DFT results

* lutetium molybdate (space group No. 60): r2SCAN meta-GGA energy to create one oxygen vacancy on a crystal facet 4.49 eV
* double perovskite Sr2CdWO6 (space group P21/c, #14): r2SCAN meta-GGA energy to create one oxygen vacancy on a crystal facet 3.08 eV
* Al4V2O9 (space group P-3c1): r²SCAN+U energy to create one oxygen vacancy on a crystal facet 4.74 eV
* BiTa7O19 (space group P-6c2): r2SCAN meta-GGA energy to create one oxygen vacancy on a crystal facet 4.10 eV
* spinel zinc gallium oxide (space group No. 227): r2SCAN meta-GGA energy to create one oxygen vacancy on a crystal facet 3.59 eV
* MgHfO3 (space group R3c): r2SCAN meta-GGA energy to create one oxygen vacancy on a crystal facet 6.20 eV
* BaMg$_2$V$_2$O$_8$ (space group No. 142), element: O: r²SCAN+U energy to create one oxygen vacancy on a crystal facet 4.24 eV
* BaCdO2 (space group Pnma): r2SCAN meta-GGA energy to create one oxygen vacancy on a crystal facet 2.71 eV
* ilmenite-type ZnGeO3 (space group R-3): r2SCAN meta-GGA energy to create one oxygen vacancy on a crystal facet 4.50 eV
* BaV2O6 (space group C222): r2SCAN meta-GGA energy to create one oxygen vacancy on a crystal facet 2.99 eV
* Ba$_8$HfZr$_7$O$_{24}$ (space group No. 139): r2SCAN meta-GGA energy to create one oxygen vacancy on a crystal facet 5.97 eV
* monoclinic lanthanum monosilicate: r2SCAN meta-GGA energy to create one oxygen vacancy on a crystal facet 5.92 eV
* CaMnO3 (space group Pnma), element: O, face: (0 1 0): r²SCAN+U energy to create one oxygen vacancy on a crystal facet 1.02 eV
* cavoite (CaV$_3$O$_7$): r²SCAN+U energy to create one oxygen vacancy on a crystal facet 4.83 eV
* wolframite nickel tungsten oxide: r²SCAN+U energy to create one oxygen vacancy on a crystal facet 4.91 eV
* PbVO3 (space group P4mm): r²SCAN+U energy to create one oxygen vacancy on a crystal facet 4.23 eV